{"compound": "inverse trirutile V2WO6", "method": "r2SCAN+rVV10", "magnetic moment [μB per atom]": 0.00}
{"compound": "MnNiRhSn", "space_group": "F-43m, cubic", "method": "r²SCAN", "magnetic moment [μB per atom]": 1.25, "experimental value": "MnNiRhSn (L2_1 Heusler, Fm-3m): saturation moment per atom = 1.01 μB"}
{"compound": "Ta2BeSi", "space_group": "P21/m", "method": "r²SCAN", "magnetic moment [μB per atom]": 0.00}
{"compound": "SiICl2", "space_group": "C2/m, monoclinic", "method": "rev-vdW-DF2", "magnetic moment [μB per atom]": 0.00}